Simulation summary

Crystal  Symmetry  System  Theory  Remark  Result
CaAuAlF10  P3, No. 143  -  r2SCAN+rVV10  -  sliding barrier ΔE_slide 0.97 meV/Å^2; barrier height for layer gliding (at the higher-barrier gap where there are two) 0.97 meV/Å^2
Sc6GeTe5  C2/m  -  HSE06  -  calculated energy band gap 0.00 eV
K2BiPaO6  Fm-3m, No. 225  V(O)[0]  r2SCAN  -  total magnetic moment change ΔM upon vacancy formation 0.00 μ_B
HfMoN3  Cmcm, No. 63  (011) surface plane  r2SCAN  -  vacuum work function 4.83 eV
Zn8Ti6V6N9  P-3, No. 147  -  r2SCAN  -  B0 149 GPa
Ti3BN  C2/m, No. 12  -  r2SCAN  -  enthalpy of formation -1.22 eV atom⁻¹
orthorhombic perovskite ErAlO3  -  -  r2SCAN  -  calculated density 8.05 g/cc; decomposition energy ΔEd (compound minus competing phases) -2 meV atom⁻¹
Ba3Sr2Sc4NbO13  P4/mmm, No. 123  -  PBEsol  -  total magnetic moment per atom 0.00 μ_B/atom
AgIn10Se16  P-4m2, No. 115  spin-paired calculation  r2SCAN+rVV10  -  calculated density 5.88 g/cc; cohesive energy 3.31 eV atom⁻¹; density of states at the Fermi level 0.529 per eV per atom
Li5ZnNbN4  Pmmn, No. 59  -  HSE06  -  calculated energy band gap 3.83 eV
K2HgGeSe4  I-42m  -  r2SCAN+rVV10  -  enthalpy of formation -0.84 eV atom⁻¹
Ti19V4O48  Cm  -  r2SCAN+U  -  enthalpy of formation -3.07 eV atom⁻¹
Sr10V6O25  P-6  (11-21) surface  r2SCAN+rVV10  -  surface energy γ 0.91 J/m²
GaAl3N4  Pm, No. 6  -  HSE06  -  enthalpy of formation -1.27 eV atom⁻¹
Na3AgGeNb2TeO12  C2, No. 5  -  r2SCAN  -  calculated density 4.68 g/cc; decomposition energy ΔEd (compound minus competing phases) 82 meV atom⁻¹; cohesive energy 4.93 eV atom⁻¹
Ca3Mg2Te5  P63/mmc, No. 194  -  r2SCAN+rVV10  -  modulus of rigidity 28 GPa; modulus of elasticity 69 GPa
Be4TeSe3  Pmn21  -  a search for surface states (r2SCAN)  may differ on a face or cut of like energy  calculated part of the energy gap Eg taken up by surface states 0.28 eV; calculated in-gap extent of occupied surface states above the bulk VBM 0.00 eV; calculated extent of unoccupied surface states into the band gap 0.28 eV
chalcopyrite-ordered Ga2SbAs  -  (102) surface plane  r2SCAN+rVV10  -  surface energy γ 0.75 J/m²
Ba8Ti6O19(O2)  P4/nmm, No. 129  -  r2SCAN+U+rVV10  -  volume 13.7 Å³/atom
BeHfO3  Pnma, No. 62  -  r2SCAN  -  enthalpy of formation -3.21 eV atom⁻¹
Lu2Si2O7  Fd-3m  (110) surface, against: GaAs  HSE06, as a correction to r2SCAN  -  HSE06 depth of the valence band maximum below the vacuum level 7.09 eV; EA (HSE06) 0.11 eV
La3B3N  C2/m, No. 12  -  r2SCAN  the magnetic order is undecided  total magnetic moment per atom 0.06 μ_B/atom
Cu7Zr16N16Se12  R3m, No. 160  -  r2SCAN  -  calculated density 6.44 g/cc; decomposition energy ΔEd (compound minus competing phases) 50 meV atom⁻¹; cohesive energy 5.89 eV atom⁻¹; density of states at the Fermi level 0.12 per eV per atom
La6VO12  R-3, No. 148  -  r2SCAN  -  total magnetic moment per atom 0.05 μ_B/atom